[transition-state theory on rev-vdW-DF2//r²SCAN+rVV10] clean Si(001)-2×1, strained by −1.5% in its plane, reaction Si2H6(g) → SiH3* + SiH3* (dissociative adsorption; the two halves go to facing atoms of two dimer rows) at whichever two nearby dimer atoms give the lowest path (bare Si and bare Si), 2.29 nm² cell (remark: r2SCAN+rVV10 missed its lab check on barriers; a state with two lone dangling bonds may have a lower, spin-polarized form): log₁₀ of the rate of crossing the barrier from the gas, per free site, in s⁻¹, at p = 1 Torr and T = 400 °C = 2.0, log₁₀ of the rate of crossing the barrier from the gas, per free site, in s⁻¹, at p = 1 Torr and T = 600 °C = 2.0, log₁₀ of the rate of crossing the barrier from the gas, per free site, in s⁻¹, at p = 1 Torr and T = 800 °C = 2.1, log₁₀ of the rate of crossing the barrier from the gas, per free site, in s⁻¹, at p = 1 Torr and T = 1000 °C = 2.1, log₁₀ of the first-order rate constant for reaction from the adsorbed state, in s⁻¹, at 400 °C = 8.6, log₁₀ of the first-order rate constant for reaction from the adsorbed state, in s⁻¹, at 600 °C = 9.4
[transition-state theory on r²SCAN+rVV10] α-cristobalite SiO2(101) with 4.9 single silanols per nm², reaction O-Mo(NtBu)2(NMe2)* + H2O → O-Mo(NtBu)2(OH)* + HNMe2 (co-reactant's ligand exchange; following O-H* + Mo(NtBu)2(NMe2)2 → O-Mo(NtBu)2(NMe2)* + HNMe2; the grafted Mo is bonded to one O of the surface), 1.63 nm² cell (remark: this method missed its lab check on barriers; the products lie above the transition state): log₁₀ of the rate of crossing the barrier from the gas, per free site, in s⁻¹, at p = 1 Torr and T = 200 °C = 4.3, log₁₀ of the rate of crossing the barrier from the gas, per free site, in s⁻¹, at p = 1 Torr and T = 300 °C = 3.7, log₁₀ of the rate of crossing the barrier from the gas, per free site, in s⁻¹, at p = 1 Torr and T = 400 °C = 3.4, log₁₀ of the first-order rate constant for reaction from the adsorbed state, in s⁻¹, at 100 °C = 6.8, log₁₀ of the first-order rate constant for reaction from the adsorbed state, in s⁻¹, at 200 °C = 7.9, log₁₀ of the first-order rate constant for reaction from the adsorbed state, in s⁻¹, at 300 °C = 8.6